DFT results

compound & symmetry & system & functional & remark & ⁹¹Zr quadrupole coupling constant C$_Q$ [MHz] & integrated spin magnetization in the atom's Voronoi volume [electrons] \\
\hline
HfZrO4 & Pc & Ga on Hf's site next to Y on Zr's site, polar orthorhombic phase, Hf and Zr in alternate (001) planes, charge -1, spin 1/2, about C1 symmetry, nucleus: Zr with 7 O at 2.00 to 2.30 Å, 3.15 Å from the atom with the most spin & DD-PBE0 on HSE06 geometries & this charge is never the stable one & 43.6 & -0.004 \\